Simulation summary

ZnNiCoZr [F-43m, cubic] by MS-B86bl => density of states N(E) averaged over approximately E_F ± 0.2 eV 0.839 states/eV per atom, mean magnitude of the group velocity on the Fermi surface 2.990 10⁵ m/s
TiMo2Si3 [Amm2, orthorhombic], +1.5% [010] uniaxial strain, lateral dimensions fixed by r2SCAN meta-GGA => density of states N(E) averaged over approximately E_F ± 0.2 eV 0.141 states/eV per atom, strain energy 3.559 meV/atom, applied uniaxial stress (σ > 0 for tension) 5.208 GPa
Pt3Hf5 [P-4m2, tetragonal] by HSE06 hybrid DFT => density of states N(E) averaged over approximately E_F ± 0.2 eV 0.526 states/eV per atom
Pd4Se [P-421c, tetragonal], +1.2% [001] uniaxial strain by r2SCAN meta-GGA => density of states N(E) averaged over approximately E_F ± 0.2 eV 0.460 states/eV per atom, strain energy 0.542 meV/atom, applied uniaxial stress (σ > 0 for tension) 0.875 GPa
Ga2Ca3Sr [P4mm, tetragonal] by PBEsol+SOC (remark: doubtful) => density of states N(E) averaged over approximately E_F ± 0.2 eV 0.747 states/eV per atom
PdPtRhY [Pmmm, orthorhombic], lattice fixed to that of ScRhPtPd by DFT (PBEsol) => density of states N(E) averaged over approximately E_F ± 0.2 eV 0.934 states/eV per atom, mean magnitude of the group velocity on the Fermi surface 3.813 10⁵ m/s, directionally averaged bare plasma frequency 5.487 eV, (ρλ)_avg over directions 7.542 10⁻¹⁶ Ω m²
FeV2NbTi2 [C2/m, monoclinic], -4.5% isotropic strain within the (100) plane by r2SCAN+rVV10 => density of states N(E) averaged over approximately E_F ± 0.2 eV 0.830 states/eV per atom, strain energy 55.33 meV/atom, direction-averaged in-plane stress σ_ip (positive for tension) -13.68 GPa
VReS3Te [P3m1, trigonal] by rVV10 => density of states N(E) averaged over approximately E_F ± 0.2 eV 0.683 states/eV per atom, DOS spin polarization near E_F -33.08 %, VRH shear modulus G 16.54 GPa, E_Hill 44.69 GPa, single-crystal elastic constant C11 119.4 GPa, single-crystal elastic constant C12 87.61 GPa
WVRh6 [P-6m2] by DFT (PBEsol) => density of states N(E) averaged over approximately E_F ± 0.2 eV 0.633 states/eV per atom, VRH shear modulus G 157.4 GPa, E_Hill 402.8 GPa, single-crystal elastic constant C11 525.9 GPa, single-crystal elastic constant C12 191.8 GPa, single-crystal elastic constant C13 181.2 GPa
Ti2NbCN2 [Imm2] by r2SCAN meta-GGA => density of states N(E) averaged over approximately E_F ± 0.2 eV 0.356 states/eV per atom, directionally averaged bare plasma frequency 6.569 eV, (ρλ)_avg over directions 8.087 10⁻¹⁶ Ω m²
AuPtNb2 [I4/mmm, tetragonal] by WC => density of states N(E) averaged over approximately E_F ± 0.2 eV 0.711 states/eV per atom, mean magnitude of the group velocity on the Fermi surface 5.370 10⁵ m/s
VFeF6 [R-3] by DFT (PBEsol) => density of states N(E) averaged over approximately E_F ± 0.2 eV 0.615 states/eV per atom, DOS spin polarization near E_F -100 %, VRH shear modulus G 26.99 GPa, E_Hill 49.50 GPa, single-crystal elastic constant C11 49.50 GPa, single-crystal elastic constant C12 -28.34 GPa